Calculations on TaVRu (I4mm) with r2SCAN yield a (ρλ)_max (worst transport axis) of 19.1 ×10⁻¹⁶ Ω m².